Calculated properties

monoclinic CsInSb₂As₂ [C2]; r²SCAN; bulk modulus: 17 GPa
orthorhombic ZnGaRhO₄ [Imma], temperature: 300; Boltzmann equation in the hybrid HSE06; mean lattice thermal conductivity at 300 K by the Boltzmann equation in HSE06: 34.48 W/(m K); lattice thermal conductivity in HSE06 at 300 K in the worst direction: 31.0 W/(m K); ratio of the best direction's lattice thermal conductivity to the worst's at 300 K by the Boltzmann equation in HSE06: 1.22; mean width of the phonons, as a share of their frequency, at 300 K by the Boltzmann equation in HSE06: 0.88 %; share of the lattice thermal conductivity that is tunnelling between modes at 300 K by the Boltzmann equation in HSE06: 0.94 %
orthorhombic Sr₂Ag₂Hg₂Nb₃O₁₀(010) [Cmmm]; r2SCAN+rVV10; surface energy: 0.39 J/m²
MgGeTeO6 [P312]; G0W0 with spin-orbit coupling; calculated band gap: 3.00 eV
triclinic Ba₄Ca₂NdAgHf₈O₂₄ [P1]; r²SCAN; bulk modulus: 167 GPa
trigonal Pb₃SbTe₂(011̄3) [P3̄m1]; r2SCAN+rVV10; surface energy: 0.41 J/m²
hexagonal GaTi₃N₂ [P6₃/mmc]; r²SCAN; density: 5.68 g/cm³; energy above competing phases: 21 meV/atom; cohesive energy: 5.93 eV/atom; states at Fermi level: 0.58 per eV per atom
Hf2BiS [P63/mmc]; r²SCAN; shear modulus: 56 GPa; Young's modulus: 144 GPa
CaGa2Si2As2 [R-3m]; r2SCAN+rVV10; electron mass in the lightest direction: 0.23 mₑ; electron mass in the heaviest direction: 0.79 mₑ; electrons' distance to the next band at their edge: 0.31 eV; electrons' least distance to the next band, among the states near their edge: 0.19 eV; distance from the electrons' edge to the other spin's: 0.00 eV; hole mass in the lightest direction: 0.07 mₑ
chalcopyrite beryllium silicon nitride; r²SCAN; density: 3.25 g/cm³; energy above competing phases: -141 meV/atom; cohesive energy: 5.91 eV/atom; vs observed: BeSiN2 (wurtzite, P63mc): density 3.24 g/cm³ (calculated from lattice parameters, X-ray)
MgZnTe2 [P3m1]; r2SCAN+rVV10; density: 5.09 g/cm³; energy above competing phases: 100 meV/atom; cohesive energy: 2.81 eV/atom
cubic molybdic oxide [I23]; r²SCAN; shear modulus: 32 GPa; Young's modulus: 76 GPa
ThHfV2O9 [Cmc21]; r2SCAN+U; formation energy: -3.12 eV per atom
HfZrCu2 [Cm], (010) surface; r²SCAN; surface energy: 1.97 J/m²
Er4Co3B16 [Pmm2]; r²SCAN; shear modulus: 172 GPa; Young's modulus: 402 GPa
triclinic Cs₆Ta₅ReOCl₂F₃₂(101) [P1]; r2SCAN+rVV10; surface energy: 0.16 J/m²
Be [R-3m], spin-orbit: if heavy; r²SCAN; logarithmic mean energy of the phonons that couple: 60.1 meV; product of λ and the phonons' mean square energy in r2SCAN, with any correction for spin-orbit coupling: 640 meV²
cubic Li₃Pt₄Al [Im3̄m]; r²SCAN; magnetic moment: 0.00 μB per atom
hexagonal ScTi₂B₆ [P6/mmm], spin-orbit: if heavy; r²SCAN; phonon-limited resistivity at 300 K along the best direction: 6.66 μΩ cm; ratio of the highest to the lowest resistivity by direction: 1.87; phonon-limited resistivity at 77 K by Ziman's formula in r2SCAN, with any correction for spin-orbit coupling: 0.18 μΩ cm; rise of the phonon-limited resistivity with temperature at 300 K in r2SCAN, with any correction for spin-orbit coupling: 0.556 % per K; Drude lifetime of the electrons at 300 K in r2SCAN, with any correction for spin-orbit coupling: 32.5 fs; plasma energy in r2SCAN, with any correction for spin-orbit coupling: 4.37 eV
cubic MnAg₇ [Fm3̄m], u: 2.8, j: 0.76, double counting: fixed, bands: r2scan, kelvin: 600; r2SCAN+DMFT at 600 K with U = 2.8 eV, J = 0.76 eV and a fixed double counting, paramagnetic, with an assumed rate for phonons; paramagnet's resistivity at 600 K by DMFT: 40 μΩ cm; paramagnet's Seebeck coefficient at 600 K by DMFT: 56 μV/K
trigonal RbCoTe₂ [P3̄m1]; r²SCAN; magnetic moment: 0.00 μB per atom
triclinic TaW₅ReS₂₂ [P1]; r2SCAN with independent particles and HSE06's gap, at long wavelengths; long-wave birefringence by independent particles: 0.567; long-wave refractive index by independent particles: 2.88
hexagonal In₂BiAs₂(101̄2) [P6̄m2]; r2SCAN+rVV10; surface energy: 0.47 J/m²
W3Mo3S20 [Pm]; r2SCAN, of the electrons alone, at long wavelengths; refractive index: 2.855; birefringence: 1.268
As2TeO8 [P21/c], temperature: 300; HSE; lattice thermal conductivity in its best direction at 300 K by the Boltzmann equation in HSE06: 22.98 W/(m K); mean lattice thermal conductivity with one isotope of each element at 300 K by the Boltzmann equation in HSE06: 15.60 W/(m K); share of the heat-carrying phonons' scattering that is by four-phonon collisions at 300 K by the Boltzmann equation in HSE06: 5.8 %; free path beyond which half of the heat is carried at 300 K by the Boltzmann equation in HSE06: 46.3 nm; lattice thermal conductivity along a at 300 K by the Boltzmann equation in HSE06: 22.18 W/(m K); lattice thermal conductivity along b at 300 K by the Boltzmann equation in HSE06: 10.39 W/(m K)
YAgS2 [P-3m1]; r2SCAN+rVV10; shear modulus: 16 GPa; Young's modulus: 44 GPa
orthorhombic MgGe₂F₆ [Pmn2₁]; r2SCAN+rVV10; density: 3.71 g/cm³; energy above competing phases: 67 meV/atom; cohesive energy: 4.45 eV/atom
cubic Ca₈Pd [Fm3̄m], wavelength: 633, thickness: 10; PBEsol, for the best-conducting or the mean polarisation (remark: above a zero of ε1 at 4.18 eV that is too damped to count); energy of the lowest plasmon for the best-conducting or the mean polarisation: 8.79 eV
monoclinic Ca₃Sc₂S₅ [C2/m]; r2SCAN+rVV10; density: 3.04 g/cm³; energy above competing phases: 50 meV/atom; cohesive energy: 5.35 eV/atom; states at Fermi level: 0.37 per eV per atom
rhombohedral NbC₆ [R3̄m]; r²SCAN; shear modulus: 100 GPa; Young's modulus: 270 GPa
orthorhombic perovskite YGaO₃; HSE; calculated band gap: 5.82 eV
rhombohedral LiSr₆Al₆TaO₁₈ [R3̄]; r²SCAN; magnetic moment: 0.00 μB per atom